formula, symmetry, system, functional, remark, result
β-Si3N4, -, "substitutional zinc on the silicon site, charge state -2, free-carrier scattering neglected, directionally averaged", r²SCAN + T-matrix and Boltzmann transport, "this method missed its lab check on dopants that give free carriers; the defect's scattering is probably a little low; may not be converged in the phonon mesh; rough, as it's largely extrapolated to long waves; this method makes the pure crystal's conductivity far too high", lattice thermal conductivity at room temperature for a defect concentration of 1 × 10²¹ cm⁻³ 31.3 W/m-K
clean Rh(111), -, "S atom (bonded to 3 Rh of the surface) of adsorbed atomic S, surface concentration Γ = 1.01 nm⁻²", r²SCAN+rVV10, -, shortest adsorbate–surface S–Rh distance 2.24 Å; longest S–Rh(surf) bond length 2.25 Å; perpendicular height above the outermost heavy atom of the adsorbate-free substrate 1.7 Å
gaseous Ru(cod)(CO)⁺, -, "cation of: carbonyl(1,5-cyclooctadiene)ruthenium", ωB97M-V//ωB97X-D3(BJ), -, ground-state 2S + 1 value 2
(100) 180° DW in polar Pca21-phase Hf0.5Zr0.5O2, -, "with the tetragonal pattern kept and the polar layers shifted by half a cell, cations ordered in planes that alternate along a", HSE06 on r²SCAN+rVV10 geometries, not checked against measurements, "calculated band gap Eg (of a single domain, on the supercell's k-mesh) 5.73 eV; calculated band gap Eg (with the walls, on the supercell's k-mesh) 5.69 eV; valence band maximum relative to that of a single domain 0.00 eV; conduction band minimum relative to that of a single domain -0.04 eV"
substitutional copper on an nickel site in a-Ni50Ta50, -, averaged over sites, r2SCAN, not checked against measurements; a learned potential made the glass; only 2 sites gave a value, E_f of the substitutional defect relative to bulk Cu and bulk Ni 0.60 eV
a-HfO2 with an OH site density of 6.7 sites/nm², -, "reaction O-H* + HfCp(NMe2)3 → O-Hf(C5H5)(NMe2)2* + HNMe2 (HfCp(NMe2)3 = (cyclopentadienyl)tris(dimethylamido)hafnium) at a full inhibitor layer of butylphosphonic acid (bound by BuPO3H2 + OH* → PC4H10O3* + H2O; 3.3 per nm²), less one molecule per cell,, supercell area of 1.19 nm²", HSE06-D3(BJ)//r²SCAN+rVV10, "not checked against measurements; from a constrained structure, not a true saddle; one patch of a glass that a learned potential made", "apparent barrier (transition state vs. separated reactants) -1.09 eV; activation barrier relative to the adsorbed state 0.22 eV; ETS(inhibited) − ETS(uninhibited), each at its best site 0.66 eV"
α-quartz SiO2(0001) with 9.7 geminal silanols per nm², -, "recoil ejection of H from the surface, kick along the outward normal to the H atom, which has 1 H-O bond to the surface and is outermost, 1.44 nm² cell at 0 K", r²SCAN+rVV10 on r²SCAN geometries, not checked against measurements, ΔE for removal of neutral H to infinity (all atoms frozen) 5.74 eV
surface reaction SiH2F2(ads) → SiHF2(ads) + H(ads) on C49-TiSi2(021) with Si termination (lattice parameters a < c < b), -, -, harmonic transition-state theory on rev-vdW-DF2, this method missed its lab check on barriers, "log10 of the forward rate constant in s⁻¹ at 200 °C 12.2; log10 of the forward rate constant in s⁻¹ at 300 °C 12.2; log10 of the forward rate constant in s⁻¹ at 400 °C 12.3; lg(k_rev/s⁻¹) at 300 °C, site-normalised, unit coverages 4.8; common logarithm of the reaction probability per molecule striking the surface from the gas at 300 °C -2.1"
step in which adsorbed CH3 and adsorbed O react to give adsorbed CH2 and adsorbed OH on Co(0001), -, -, r²SCAN+rVV10//rev-vdW-DF2, the same calculation in rev-vdW-DF2 missed its lab check, activation energy relative to the separately adsorbed reactants 1.20 eV
Ni2ZnGe, Fm-3m, -, LAK, not checked against measurements, ρ₀λ figure of merit in the constant-mean-free-path approximation 7.19 ×10⁻¹⁶ Ω m²
gaseous PH2(vinyl), -, name: vinylphosphine, r²SCAN-D4//ωB97X-D3(BJ), not checked against measurements, vertical ionisation energy (VIE) 9.57 eV; IP_ad 8.44 eV
V_Ge in free-standing monolayer GeSe (puckered), -, -, dielectric-dependent range-separated hybrid r²SCAN, an unsure charge correction; a charge is only barely stable; such values missed their lab check, transition level (+2/0) above Ev 0.02 eV; transition level (+2/0) below Ec 2.63 eV; ε(+2/0) vs. vacuum -5.49 eV